Computed values

α-nickel molybdate, (110) face, outermost layer 2 O, subsurface NiO, from the bulk band edges by DFT-HSE06 → E_vac − E_CBM 3.43 eV
SbSe2 [C2/m], (010) surface, ending in SbSe2 over SbSe2, from the bulk band edges by r2SCAN+rVV10 → E_vac − E_CBM 4.31 eV
Ba₂GeAs₂ [P2₁/c], (010) face, outermost layer Ba, subsurface Ba and 2 As, from the bulk band edges by DFT-HSE06 → E_vac − E_CBM 1.86 eV
As2Te2Se [R-3m], (0001) surface, ending in Te over As, from the bulk band edges by r2SCAN+rVV10 → E_vac − E_CBM 4.23 eV
FeCaO₂ [P-42₁m], (110) face, outermost layer half a layer of Fe, subsurface O, from the bulk band edges by DFT-HSE06 → E_vac − E_CBM 2.78 eV
8H-silicon carbide, (11-20) face, outermost layer SiC, subsurface SiC, from the bulk band edges by DFT-HSE06 → E_vac − E_CBM 3.86 eV; vs measured: SiC (4H, P63mc): electron affinity = 3.17 eV
V₂Mg₂SrO₈ [I4₁cd], (110) face, outermost layer half a layer of O, subsurface O (out of MgV₂O₄), MgV₂O₃ (out of MgV₂O₄), half a layer of O and O, from the bulk band edges by DFT-r2SCAN → E_vac − E_CBM 5.05 eV
HgZn2Se3 [Cc], (101) surface, ending in Se over HgZn2Se, from the bulk band edges by DFT-HSE06 → E_vac − E_CBM 4.56 eV
ordered Ba₀.₅Ca₀.₅O [Pnma], (101) face, outermost layer Ba, subsurface O and Ba, from the bulk band edges by DFT-HSE06 → E_vac − E_CBM -1.16 eV
monoclinic potassium tetrafluoroargentate(II), (10-2) face, outermost layer K, subsurface F and F, from the bulk band edges by DFT-HSE06 → E_vac − E_CBM 3.47 eV
MgCdTe2 [Pmc21], (010) surface, ending in MgTe over CdTe, from the bulk band edges by r2SCAN+rVV10 → E_vac − E_CBM 3.76 eV
Sr2AgAuO4 [C2/m], (010) surface, ending in AgAuO2 over O, from the bulk band edges by DFT-HSE06 → E_vac − E_CBM 3.99 eV
Dy2Co(SO4)2(TeO3)2 [P-1], (010) surface, ending in O over O and OTe, from the bulk band edges by DFT-HSE06 (remark: 4f levels left out) → E_vac − E_CBM 2.76 eV
half-Heusler YAuSn [F-43m], (100) surface, ending in half a plane of Au over YSn, from the bulk band edges by DFT-HSE06 → E_vac − E_CBM 3.65 eV
SrSi₂O₅ [Cmce], (112) face, outermost layer half a layer of O, subsurface SiO₂, from the bulk band edges by DFT-HSE06 → E_vac − E_CBM 1.19 eV
Mn₂Ba₂OSe₂F₂ [I4/mmm], (101) face, outermost layer MnO, subsurface Ba, from the bulk band edges by DFT-HSE06 → E_vac − E_CBM 1.02 eV